DFT results

Crystal  Space group  System  Theory  Remark  Result
CoNiSi4  P4/mmm  -  DFT (PBEsol)  -  density of states N(E) averaged over approximately E_F ± 0.4 eV 0.202 states/eV per atom
ordered ZnS0.25Se0.25Te0.5  No. 156  neutral S_Te defect (site 2 of 2), 32-atom cell, from the pure elements  PBE+D3(BJ)  doubtful: it includes the strain energy of another functional's geometry  E_form -0.69 eV
ordered Hf0.5Ti0.5SSe  No. 156  -  rVV10  -  calculated energy gap between occupied and unoccupied states 0.077 eV
potassium copper sulfide (KCu3S2)  No. 12  -  DFT (PBEsol)  doubtful  harmonic mean of the directional hole effective masses 0.763 m_e